DFT results

non-crystalline La40O60 (at.%), cobalt interstitial defect (Co(i)) by HSE06 (remark: this method missed its lab check; a learned potential made the glass) => standard deviation over sites of the vertical level above valence band (charge +4 to +3) 0.24 eV
non-crystalline Si40N40O20 (at.%), vacancy on the oxygen site (V(O)) by HSE06 (remark: this method missed its lab check in oxides; a learned potential made the glass; only 6 of 12 sites gave a value) => standard deviation over sites of the vertical level above valence band (charge +1 to +2) 0.46 eV
non-crystalline Ta28.57O71.43 (at.%), cobalt interstitial defect (Co(i)) by HSE06 (remark: this method missed its lab check; a learned potential made the glass; only 3 of 6 sites gave a value) => standard deviation over sites of the vertical level above valence band (charge 0 to +1) 0.47 eV
non-crystalline Hf16.67Si16.67O66.67 (at.%), nickel incorporated on the silicon site (Ni(Si)) by HSE06 (remark: this method missed its lab check; a learned potential made the glass) => standard deviation over sites of the vertical level above valence band (charge 0 to -1) 1.13 eV, standard deviation over sites of the vertical level above valence band (charge -1 to -2) 0.59 eV, standard deviation over sites of the vertical level above valence band (charge -2 to -1) 0.44 eV, standard deviation over sites of the vertical level above valence band (charge -3 to -2) 0.71 eV
non-crystalline Al50N50 (at.%), ruthenium incorporated on the aluminum site (Ru(Al)) by HSE06 (remark: this method missed its lab check in oxides; a learned potential made the glass) => standard deviation over sites of the vertical level above valence band (charge +3 to +2) 0.63 eV, standard deviation over sites of the vertical level above valence band (charge +2 to +1) 0.24 eV, standard deviation over sites of the vertical level above valence band (charge +1 to 0) 0.27 eV, standard deviation over sites of the vertical level above valence band (charge 0 to +1) 0.28 eV, standard deviation over sites of the vertical level above valence band (charge 0 to -1) 0.36 eV, standard deviation over sites of the vertical level above valence band (charge -1 to 0) 0.45 eV
amorphous ZrO2, interstitial Co by HSE06 (remark: this method missed its lab check; a learned potential made the glass) => standard deviation over sites of the vertical level above valence band (charge +4 to +3) 0.43 eV
non-crystalline Al40O60 (at.%), chromium incorporated on the aluminum site (Cr(Al)) by HSE06 (remark: this method missed its lab check; a learned potential made the glass; often inside a band) => standard deviation over sites of the vertical level above valence band (charge 0 to +1) 0.18 eV, standard deviation over sites of the vertical level above valence band (charge 0 to -1) 0.41 eV
non-crystalline Si42.86N57.14 (at.%), carbon interstitial defect (C(i)) by HSE06 (remark: this method missed its lab check in oxides; a learned potential made the glass; only 2 of 6 sites gave a value) => standard deviation over sites of the vertical level above valence band (charge -3 to -2) 0.29 eV
non-crystalline La18.18Si18.18O63.64 (at.%), silver interstitial defect (Ag(i)) by HSE06 (remark: this method missed its lab check; a learned potential made the glass; only 3 of 6 sites gave a value; often inside a band) => standard deviation over sites of the vertical level above valence band (charge +2 to +3) 0.21 eV
non-crystalline Zr18.18Al18.18O63.64 (at.%), chlorine interstitial defect (Cl(i)) by HSE06 (remark: this method missed its lab check; a learned potential made the glass; only 2 of 6 sites gave a value) => standard deviation over sites of the vertical level above valence band (charge 0 to +1) 0.02 eV